When an I atom (bonded to Ta of the surface; one of 2 alike) of reacted SiI4 (split into I2Si (on Ta) and 2 × I (on Ta)) on distorted, bare (100) slab of cubic TaN (areal coverage of 0.65 per square nanometer) is calculated with PBEsol ΔSCF on r2SCAN+rVV10 geometries (remark: its lab check passed, but had no case like this; the thin slab distorts; the surface is metastable, as it has a lower form; the slab is probably too thin, so it may be 0.4 eV off; other products may be lower), the binding energy of the I 3d5/2 photoemission line (zero at the Fermi level, calibrated using one measured line) is 619.32 eV.
We ran r²SCAN on an O atom (bonded to 1 In and 3 Zn; 3.51 Å from the defect) at an O vacancy (charge +2; the missing O was bonded to 4 Zn; nearest metals Zn at 2.1 Å, Zn at 2.4 Å, Zn at 2.5 Å, Zn at 3.1 Å and Zn at 3.2 Å) in amorphous In-Zn oxide (In:Zn = 1:5) (remark: not checked against measurements; a learned potential made the glass; includes a lasting rearrangement of the glass; without the cell's charged background, about 0.2 eV higher per unit of positive charge; with the core hole its sign may differ) and found that its initial-state O 1s core-level shift (CLS) from the mean O binding energy in the defect-free film is 0.01 eV and its initial-state oxygen 1s core-electron binding energy minus that of the same atom without the defect is -0.06 eV.
We ran r²SCAN on near-interface H interstitial in the o-HfO2(100)/a-SiO2 stack (0.9 Å into the amorphous SiO2 from interface 1, bonded to 1 O at charge +1, bonded to 1 Si at charge -1, Fermi level at the VBM of orthorhombic HfO2, against H2 molecules) (remark: one site in one model; the H stays a proton, with its electrons on the stack's own atoms; not checked against measurements) and found that its defect formation energy in charge state 0 is 2.08 eV.
When an O atom (bonded to 1 Si at 1.60 Å and 1 Hf at 2.04 Å with an angle of 124°; 2.7 Å from the defect's centre; 0.5 Å into the amorphous SiO2 from the SiO2/HfO2 interface nearest the channel's upper face) at interstitial O (charge -2; 3.1 Å into the amorphous SiO2 from the SiO2/HfO2 interface nearest the channel's upper face) in a stack of HfO2/SiO2 on Si(001) is calculated with HSE06 (remark: one small model of the interface; includes a wider rearrangement of the stack; atoms move off their sites), the ground-state O partial charge from intrinsic atomic orbitals is -0.89 e.
When interstitial He in zinc-blende GaAs (space group F-43m) (in the lowest form on its migration path) is calculated with r²SCAN (remark: this method missed its lab check), the isotropic elastic dipole in charge state 0 (positive for lattice expansion) is 2.0 eV.
We ran r²SCAN on Mg-doped antipolar orthorhombic Pbca Hf0.25Zr0.75O2 with 6.25% Mg on the cation sites and 3.12% charge-compensating O vacancies on the O sites (zero stress, one Zr23Hf7Mg2O62 special quasirandom structure (SQS)) (remark: not checked against measurements) and found that its relative energy with respect to the ferroelectric Pca2_1 phase is -8.3 meV per formula unit.
We ran G0W0@ωB97X-D3(BJ)//ωB97X-D3(BJ) on gaseous MoSCl4 (name: tetrachlorosulfidomolybdenum) (remark: not checked against measurements) and found that its negative of the energy of occupied level 13 relative to vacuum, counted from the highest, degenerate levels grouped is 25.4 eV.
When an In atom (bonded to 6 O; 3.11 Å from the defect) at interstitial H (charge -1; as H on metal; nearest metals In at 1.7 Å, In at 2.5 Å, In at 3.1 Å, In at 3.3 Å and In at 3.4 Å) in amorphous indium-zinc oxide (5:1 In:Zn) is calculated with HSE06 on r2SCAN geometries (remark: such values missed their lab check, which had only other elements; a learned potential made the glass; usually not the lowest form at this charge; includes a lasting rearrangement of the glass), the quadrupole coupling constant C_Q of ¹¹⁵In is -351 MHz.
When the reaction Zr(N(CH3)2)4(g) + 3 Al(CH3)3(g) → ZrAl3(s) + 4 CH3NCH2(g) + 5/2 C2H6(g) + 4 CH4(g) is calculated with r2SCAN+rVV10//rev-vdW-DF2 (remark: this method missed its lab check, putting depositions too far uphill), the electronic energy of reaction is 0.53 eV, the ΔG at 200 °C with each gas at 1 bar is -2.77 eV, the ΔG at 300 °C with each gas at 1 bar is -3.43 eV and the ΔG at 400 °C with each gas at 1 bar is -4.07 eV.
We ran r2SCAN+rVV10 on one K atom on free-standing monolayer 1H-MoSe2 with a vacancy of one Mo and three of its Se neighbours (cut from the upper face) (remark: not checked against measurements) and found that its Ea for penetration of the sheet from above, from the landing site is 2.58 eV and its energy barrier for penetration through the sheet from below, measured from the landing site is 2.56 eV.
We ran r²SCAN on an H atom (neighbours In at 1.76 Å (which has 4 O); nearest O at 2.52 and 2.60 Å) at an O vacancy with one H 2.1 Å away (charge -1; as H on metal; the missing O was bonded to 3 In; the metals nearest to the vacant site are In at 1.6 Å, In at 1.8 Å, In at 2.1 Å, In at 3.6 Å and In at 3.8 Å) in a-In2O3 (remark: such values missed their lab check, which had only other elements; a learned potential made the glass; it may ionize in a larger cell; metals trap two of the electrons, and in HSE06 such forms are almost never as stable as charge +1) and found that its electric quadrupole coupling constant C_Q of the ²H nucleus is 0.049 MHz and its asymmetry parameter of the nuclear quadrupole interaction is 0.15.
We ran RPBE ΔSCF on r2SCAN+rVV10 geometries on an N atom (in NH2; bonded to 2 H, and to 2 Pd of the surface; one of 2 alike) of the adsorbed product of the step N2H4 → NH2* + NH2* (N2H4 dissociates at its N-N bond) on bare Pd(111) surface (areal coverage of 0.95 per square nanometer) (remark: the product may have lower forms) and found that its binding energy of the N 1s photoemission line (zero at the Fermi level, calibrated using one measured line) is 397.84 eV.